Computed values

rev-vdW-DF2 predicts that Ru(cyclo[CCHCHCHCHCH]) adsorbed on Al-terminated RuAl(100) (remark: this method missed its lab check) has an E_f [reference phases: Ru(s), CH4(g), H2(g)] of 6.80 eV.